Relaxed structures from a DFT study of these cases:
- bis(ethylcyclopentadienyl)ruthenium adsorbed on a full inhibitor layer of acetylacetone (enol) (bound by Hacac + OH* → C5H7O2* + H2O; 2.5 per nm²) on a disordered RuO2 layer on Ru(0001), with 3.8 OH per nm² (a model of ruthenium's native oxide)
- the reaction O-H* + Ru(EtCp)2 → O-Ru(EtCp)* + EtCpH (Ru(EtCp)2 = bis(ethylcyclopentadienyl)ruthenium) at a full inhibitor layer of acetylacetone (enol) (bound by Hacac + OH* → C5H7O2* + H2O; 2.5 per nm²) on a disordered RuO2 layer on Ru(0001), with 3.8 OH per nm² (a model of ruthenium's native oxide)
- bis(ethylcyclopentadienyl)ruthenium adsorbed on a full inhibitor layer of acetylacetone (enol) (bound by Hacac + OH* → C5H7O2* + H2O; 2.5 per nm²), less one molecule per cell, on a disordered RuO2 layer on Ru(0001), with 3.8 OH per nm² (a model of ruthenium's native oxide)
- the reaction Ru(EtCp)2 → C14H17Ru* + H* (by C-H scission; Ru(EtCp)2 = bis(ethylcyclopentadienyl)ruthenium) at a full inhibitor layer of acetylacetone (enol) (bound by Hacac + OH* → C5H7O2* + H2O; 2.5 per nm²), less one molecule per cell, on a disordered RuO2 layer on Ru(0001), with 3.8 OH per nm² (a model of ruthenium's native oxide)
- the reaction O-H* + Ru(EtCp)2 → O-Ru(EtCp)* + EtCpH (Ru(EtCp)2 = bis(ethylcyclopentadienyl)ruthenium) at a full inhibitor layer of acetylacetone (enol) (bound by Hacac + OH* → C5H7O2* + H2O; 2.5 per nm²), less one molecule per cell, on a disordered RuO2 layer on Ru(0001), with 3.8 OH per nm² (a model of ruthenium's native oxide)
- the reaction [C5H7O2]* + Ru(EtCp)2 → EtCp* + [C5H7O2]Ru(EtCp)* (Ru(EtCp)2 = bis(ethylcyclopentadienyl)ruthenium) at a full inhibitor layer of acetylacetone (enol) (bound by Hacac + OH* → C5H7O2* + H2O; 2.5 per nm²), less one molecule per cell, on a disordered RuO2 layer on Ru(0001), with 3.8 OH per nm² (a model of ruthenium's native oxide)

They can include metastable forms and reference structures, such as a clean host or a free molecule. Learned potentials proposed many of the starting structures, and made any amorphous part.

A slab (C29H42O38Ru92, net moment 3.6 μB), relaxed in r2SCAN+rVV10 with the first 25 atoms held:
201
Lattice="13.485 0 0 -6.7425 11.6784 0 0 0 30" pbc="T T F"
Ru 1.348 0.779 6
Ru 4.045 0.779 6
Ru 6.742 0.779 6
Ru 9.439 0.779 6
Ru 12.136 0.779 6
Ru 0 3.114 6
Ru 2.697 3.114 6
Ru 5.394 3.114 6
Ru 8.091 3.114 6
Ru 10.788 3.114 6
Ru -1.349 5.45 6
Ru 1.348 5.45 6
Ru 4.045 5.45 6
Ru 6.742 5.45 6
Ru 9.439 5.45 6
Ru -2.697 7.786 6
Ru 0 7.786 6
Ru 2.697 7.786 6
Ru 5.394 7.786 6
Ru 8.091 7.786 6
Ru -4.046 10.121 6
Ru -1.349 10.121 6
Ru 1.348 10.121 6
Ru 4.045 10.121 6
Ru 6.742 10.121 6
Ru 5.389 1.561 8.034
Ru 1.344 3.896 8.024
Ru 4.036 3.896 8.05
Ru 6.75 3.879 8.044
Ru 9.44 3.886 8.014
Ru -2.668 6.232 8.042
Ru -0.023 6.241 8.033
Ru 2.729 6.238 8.047
Ru 8.08 6.24 8.047
Ru -4.038 8.544 8.015
Ru 1.36 8.57 8.032
Ru 6.742 8.557 8.014
Ru -5.374 10.913 8.034
Ru 0.005 1.542 8.057
Ru 8.1 1.547 8.077
Ru 10.782 1.547 8.079
Ru 2.683 1.567 8.077
Ru -1.356 3.91 8.057
Ru 5.404 6.21 8.059
Ru -1.349 8.575 8.056
Ru 4.067 8.587 8.066
Ru -2.707 10.898 8.058
Ru -0.018 10.889 8.064
Ru 2.705 10.896 8.109
Ru 5.38 10.919 8.05
Ru 9.436 5.422 10.036
Ru 1.354 5.509 10.021
Ru 6.787 10.271 10.048
Ru 6.696 0.75 10.127
Ru 4.053 0.857 10.125
Ru 5.399 3.085 10.104
Ru 8.124 3.054 10.119
Ru 10.75 3.106 10.064
Ru -0.021 3.176 10.059
Ru 4.095 5.429 10.144
Ru 6.769 5.372 10.115
Ru 5.412 7.683 10.124
Ru -2.676 7.773 10.121
Ru 0.004 7.809 10.1
Ru 2.778 7.779 10.12
Ru 8.185 7.785 10.114
Ru 1.228 10.034 10.142
Ru -4.064 10.103 10.086
Ru 1.32 0.818 10.172
Ru 9.43 0.854 10.217
Ru 12.175 0.857 10.21
Ru 2.623 3.16 10.155
Ru -1.378 10.102 10.184
Ru -1.293 5.437 10.278
Ru 4.222 10.039 10.258
O 2.609 10.75 11.357
O -0.597 4.1 11.785
O 9.465 5.041 11.94
O 4.028 1.183 12.047
O 8.784 2.349 12.037
O 1.255 5.908 12.003
O 5.602 7.37 12.014
O 6.663 0.609 12.085
O 8.477 7.726 12.084
O 3.029 7.822 12.123
O -2.399 10.125 12.068
O 1.181 0.969 12.159
O 11.972 1.2 12.192
O 2.251 3.366 12.151
O 6.832 4.866 12.18
Ru 6.768 8.884 12.19
O 4.979 9.902 12.194
Ru 6.375 11.331 12.314
Ru -4.015 11.47 12.289
Ru 6.855 2.551 12.379
Ru 4.117 3.143 12.4
O 4.137 5.19 12.456
Ru -0.181 7.332 12.545
Ru 1.768 9.236 12.611
Ru -2.212 5.293 12.727
Ru -2.875 8.123 12.703
Ru -0.541 10.447 12.735
O -5.555 10.284 12.818
Ru 8.219 5.926 13.133
Ru 0.865 4.419 13.215
Ru 2.66 6.318 13.337
Ru 5.75 5.994 13.43
O -1.182 8.632 13.521
O 5.433 2.744 13.582
O 10.923 3.599 13.682
O -0.565 5.714 13.696
O -3.358 6.506 13.728
O 1.308 7.727 13.807
O 0.99 10.445 13.789
O 0.158 2.947 14.018
Ru 12.051 1.984 14.077
Ru 9.157 2.74 14.133
O 8.246 4.373 14.214
O 7.101 7.124 14.218
O -3.705 9.217 14.204
O 2.887 0.254 14.326
O 10.343 1.289 14.265
O 12.784 0.12 14.514
O 4.253 6.902 14.515
H 4.839 9.424 14.608
O 7.619 1.529 14.711
O 2.04 5.089 14.783
H 6.654 4.343 14.893
O 5.794 4.81 14.913
H -0.827 7.267 15.162
H 6.503 9.268 15.156
H 5.031 1.113 15.29
H 4.244 6.423 15.361
C -4.089 9.165 15.407
C 5.527 9.681 15.422
C -4.393 11.624 15.44
C 5.587 11.157 15.545
H -0.694 11.384 15.532
H 1.623 1.946 15.655
H 0.265 9.404 15.705
C 7.021 1.568 15.837
H 3.803 3.703 15.796
C 5.812 0.694 15.931
H 8.578 7.259 15.861
H -3.161 7.34 16.02
H 2.663 8.693 16.028
C -4.534 10.354 16.003
O -1.369 2.417 16.076
O 9.471 3.222 16.09
C -0.499 6.952 16.132
C -4.082 7.894 16.199
C 1.951 1.118 16.284
H -1.264 4.837 16.306
H 5.175 9.213 16.338
H 2.372 10.413 16.304
C 11.93 0.121 16.71
C -0.724 5.67 16.737
Ru 1.393 5.754 16.691
C 0.658 9.159 16.692
C 2.163 9.41 16.684
H 2.828 1.441 16.847
C 11.968 1.508 16.945
C 7.402 2.371 16.917
C 3.804 3.809 16.886
H 5.443 0.6 16.952
H 1.17 0.849 16.997
C 8.57 3.134 16.983
H 5.591 5.187 17.015
C 0.237 7.764 17.004
H -4.933 10.301 17.008
H 4.273 2.893 17.275
C 4.582 4.997 17.343
H -4.2 8.103 17.262
H 0.178 9.833 17.413
C 2.446 4.032 17.508
H 4.909 11.167 17.542
H 5.979 7.456 17.574
H 1.759 3.216 17.685
H 2.593 9.327 17.685
H 6.76 2.375 17.789
H 9.714 4.56 18.093
C -0.177 5.734 18.065
C 8.825 3.948 18.225
C 3.865 5.764 18.198
C 0.469 7.008 18.2
C 11.871 1.996 18.362
H 11.548 3.035 18.373
H 7.966 4.598 18.412
C 2.549 5.144 18.384
C 5.777 7.362 18.644
H 3.673 7.833 18.607
H -0.629 1.93 18.833
H -0.231 4.955 18.813
H 11.184 1.38 18.943
C 4.32 7.001 18.903
H 6.446 6.593 19.035
H 8.943 3.304 19.099
H 0.995 7.366 19.073
H 6.038 8.309 19.12
H 2.001 5.269 19.31
H 4.151 6.873 19.981

A slab (C22H32O38Ru92, net moment 4.3 μB), relaxed in r2SCAN+rVV10 with the first 25 atoms held:
184
Lattice="13.485 0 0 -6.7425 11.6784 0 0 0 30" pbc="T T F"
Ru 1.348 0.779 6
Ru 4.045 0.779 6
Ru 6.742 0.779 6
Ru 9.439 0.779 6
Ru 12.136 0.779 6
Ru 0 3.114 6
Ru 2.697 3.114 6
Ru 5.394 3.114 6
Ru 8.091 3.114 6
Ru 10.788 3.114 6
Ru -1.349 5.45 6
Ru 1.348 5.45 6
Ru 4.045 5.45 6
Ru 6.742 5.45 6
Ru 9.439 5.45 6
Ru -2.697 7.786 6
Ru 0 7.786 6
Ru 2.697 7.786 6
Ru 5.394 7.786 6
Ru 8.091 7.786 6
Ru -4.046 10.121 6
Ru -1.349 10.121 6
Ru 1.348 10.121 6
Ru 4.045 10.121 6
Ru 6.742 10.121 6
Ru 5.394 1.562 8.036
Ru 1.341 3.895 8.02
Ru 4.045 3.902 8.035
Ru 6.753 3.88 8.048
Ru 9.444 3.88 8.027
Ru -2.681 6.239 8.05
Ru -0.024 6.241 8.036
Ru 2.72 6.232 8.044
Ru -4.041 8.55 8.022
Ru 1.356 8.574 8.025
Ru 6.74 8.555 8.019
Ru -5.375 10.911 8.038
Ru 8.097 1.546 8.083
Ru -0.003 1.558 8.062
Ru 2.687 1.556 8.052
Ru 10.776 1.551 8.071
Ru -1.357 3.903 8.062
Ru 5.402 6.21 8.061
Ru 8.072 6.242 8.052
Ru -1.35 8.578 8.06
Ru 4.071 8.587 8.063
Ru -2.709 10.892 8.057
Ru -0.019 10.897 8.064
Ru 2.705 10.897 8.105
Ru 5.38 10.916 8.051
Ru 9.413 5.438 10.049
Ru 1.351 5.508 10.033
Ru 1.302 0.817 10.14
Ru 4.059 0.846 10.113
Ru 6.695 0.752 10.142
Ru 2.64 3.146 10.083
Ru 5.379 3.091 10.1
Ru 8.152 3.07 10.116
Ru 10.758 3.074 10.113
Ru 0.033 3.158 10.1
Ru 4.094 5.424 10.138
Ru 6.761 5.361 10.127
Ru 5.403 7.674 10.13
Ru -2.699 7.776 10.138
Ru 0.018 7.798 10.092
Ru 2.76 7.787 10.093
Ru 8.181 7.786 10.131
Ru 1.231 10.041 10.13
Ru -4.068 10.107 10.099
Ru 6.789 10.258 10.051
Ru 12.164 0.83 10.21
Ru 9.429 0.855 10.221
Ru -1.349 5.566 10.209
Ru -1.372 10.121 10.184
Ru 4.213 10.032 10.258
O 2.589 10.739 11.379
O -1.275 3.98 11.484
O 4.033 1.164 12.037
O 8.744 2.376 12.045
O 2.263 3.246 12.038
O 9.405 5.092 11.978
O 1.262 5.864 11.984
O 5.6 7.331 12.022
O 6.646 0.605 12.107
O 1.127 0.932 12.124
O 8.438 7.705 12.119
O 2.975 7.902 12.081
O -2.448 10.117 12.062
O 11.854 1.098 12.185
O 6.803 4.856 12.218
Ru 6.745 8.863 12.198
O 4.952 9.86 12.191
Ru 6.334 11.291 12.312
Ru -4.043 11.485 12.29
Ru 6.824 2.565 12.393
Ru 4.133 3.109 12.42
O 4.14 5.171 12.414
Ru -0.241 7.277 12.509
Ru 1.707 9.289 12.616
Ru -2.95 8.126 12.747
Ru 0.72 4.137 12.842
Ru -2.344 5.302 12.793
O -5.581 10.272 12.834
Ru -0.614 10.458 12.774
Ru 8.157 5.922 13.211
Ru 2.716 6.363 13.25
Ru 5.698 5.981 13.485
O -1.219 8.586 13.493
O 5.431 2.752 13.633
O -0.533 5.567 13.611
O -0.014 2.765 13.746
O 10.789 3.591 13.757
O -3.431 6.551 13.835
O 1.262 7.668 13.798
O 0.884 10.386 13.858
Ru 11.893 1.906 14.079
Ru 9.022 2.723 14.163
O 1.968 4.807 14.214
O 2.884 0.431 14.281
O 10.194 1.239 14.28
O 8.154 4.376 14.289
O 7.042 7.115 14.275
O -3.677 9.361 14.259
O 12.669 0.071 14.488
O 4.222 6.922 14.529
O 7.536 1.456 14.765
H 5.006 9.272 14.863
H 6.367 4.291 15.101
O 5.6 4.884 15.061
H 6.738 9.357 15.112
H 5.055 0.792 15.191
Ru 0.724 6.134 15.283
H 4.194 6.402 15.348
C 2.448 0.19 15.453
C -4.086 9.385 15.455
C 5.78 9.654 15.536
C 5.683 11.132 15.596
H 1.295 1.955 15.706
H 2.828 8.669 15.704
H -0.616 11.225 15.818
C 6.918 1.511 15.875
H -3.544 7.368 15.933
C 5.768 0.564 15.989
O 12.03 2.403 16.05
H 8.235 7.707 16.02
H 0.406 9.323 16.042
O 9.346 3.146 16.131
C -4.418 10.616 16.057
C 2.101 1.433 16.23
H 2.961 2.109 16.222
C -4.261 8.124 16.246
H 2.62 10.275 16.402
H -1.504 7.482 16.45
H 5.659 9.189 16.513
H -1.347 4.77 16.647
C 2.477 9.208 16.586
C -0.631 6.908 16.722
C 12.103 0.119 16.773
C -0.552 5.477 16.847
C 7.24 2.374 16.931
C 1.01 8.906 16.852
H 5.272 0.62 16.956
C 12.019 1.509 16.954
C 8.413 3.124 17
C 0.678 7.452 16.954
H -4.774 10.59 17.079
C 0.797 5.144 17.172
C 1.563 6.356 17.243
H 1.801 1.217 17.256
H 1.191 4.141 17.265
H -4.193 8.319 17.316
H 3.108 8.921 17.432
H 2.616 6.43 17.471
H 5.237 11.185 17.655
H 6.569 2.407 17.778
H 0.682 9.4 17.776
H 8.25 5.015 17.908
C 8.644 4.029 18.177
C 11.868 2.029 18.355
H -1.264 3.057 18.416
H 9.71 4.145 18.364
H 10.804 2.021 18.609
H 12.393 1.405 19.076
H 8.131 3.686 19.074
